* cubic PtSbTm (space group F-43m, #216): r2SCAN, calibrated IS (121Sb) 1.69 mm/s
* rhombohedral Co₃F₆O₆Sb₄ (space group R3, #146): r2SCAN+rVV10, calibrated IS (121Sb) -4.77 mm/s
* monoclinic CoO₆SbSr₂ (space group C2/m, #12): r2SCAN+rVV10, calibrated IS (121Sb) 8.16 mm/s
* Ca3Fe3SbSi2O14 (space group P321): r2SCAN+rVV10, calibrated IS (121Sb) 8.03 mm/s